{"formula": "NaAg₃Cl₂I₂", "sg": "C2, monoclinic", "xc": "DFT-PBEsol", "average of the 2 shortest interatomic distances from the Ag site [Å]": 2.582}